C19H12N2O2 (C2221)
functional: r²SCAN+rVV10
mean Bader basin volume (C): 10.0 Å³
mean Bader basin volume (H): 6.6 Å³
mean Bader basin volume (O): 15.8 Å³
mean Bader basin volume (N): 13.4 Å³

ZnIn2SeS3 (P2/m)
functional: r²SCAN+rVV10
elastic constant (C46): -2.4 GPa

Mg$_{2}$Rh$_{2}$Ga (P4/mbm)
functional: DFT-r2SCAN
unscreened plasma energy of free electrons: 4.33 eV
least unscreened plasma energy over polarisations: 2.85 eV
lowest plasmon: 13.72 eV
interband onset: 0.31 eV
sunlight absorbed by an opaque piece: 46 %
daylight through a 10 nm film: 30 %

La$_{3}$Ru$_{2}$Au (P4/mmm)
functional: DFT-r2SCAN
permittivity at 633 nm (ε1): 2.3
permittivity at 633 nm (ε2): 23

Co$_{7}$Ni$_{5}$ (Pmm2)
functional: DFT-r2SCAN
remark: metallic, and in good metals electrons carry most of the heat
bulk over shear modulus: 2.37
longitudinal sound speed: 6.09 km/s
transverse sound speed: 3.16 km/s
mean sound speed: 3.54 km/s
Debye temperature: 479 K
minimum lattice thermal conductivity: 1.4 W/(m K)

MgRh$_{2}$Se$_{4}$ (Fd$\bar{3}$m)
functional: r²SCAN with spin–orbit coupling
valence spin splitting: 0.00 meV
valence spin splitting coefficient α: 0.00 eV Å
conduction spin splitting: 0.00 meV
conduction spin splitting coefficient α: 0.00 eV Å

Ca$_{2}$NiCoO$_{6}$ (I4/m)
functional: r²SCAN+U
nearest neighbours (Co–O): 1.83 Å
nearest neighbours (Ni–O): 1.89 Å
nearest neighbours (Ca–O): 2.36 Å

Cs3LaCe2Te6 (C2/m)
functional: r²SCAN+rVV10
energy above hull: 0.0 meV/atom
cohesive energy: 4.23 eV/atom
density: 5.17 g/cm³
formation energy with spin-orbit coupling: -1.699 eV/atom

Mo$_{2}$Fe$_{3}$Co (P6$_{3}$/mmc)
functional: DFT-r2SCAN
mean Bader basin volume (Mo): 15.4 Å³
mean Bader basin volume (Fe): 11.4 Å³
mean Bader basin volume (Co): 12.0 Å³

Tl2LaCeS4 (P2/m)
functional: r²SCAN+rVV10
electron density of states mass: 5.1 m_e
effective density of conduction states at 300 K: 2.9e+20 per cm³
distance to the next conduction band of its spin: 0.00 eV
distance to the conduction bottom of the other spin: 0.35 eV
hole density of states mass: 14 m_e
effective density of valence states at 300 K: 1.3e+21 per cm³

Gd$_{3}$WO$_{6}$(BO$_{3}$) (P6$_{3}$)
functional: DFT-r2SCAN
energy of formation: -3.27 eV per atom

Pd$_{4}$AuAs (C2/m)
functional: DFT-r2SCAN
electrons per atom (filled shells, As 4p): 3.3
band centre from the Fermi level (filled shells, As 4p): -5.15 eV